HSE06 ΔSCF on r²SCAN+rVV10 geometries run on hydroxylated monoclinic HfO2(-111), with 2.3 terminal OH, 2.3 bridging OH and 2.3 H2O per nm², Hf atom (bonded to 4 N, and to O of the surface) of intact adsorbed Hf(NEtMe)4, coverage 0.76 per nm² (remark: its lab check passed, but had no case like this; at best metastable, as a reacted form is lower; a bond of the surface opens; less sure for a transition metal in a compound) finished: XPS chemical shift of Hf 4f7/2 from the substrate component = -0.63 eV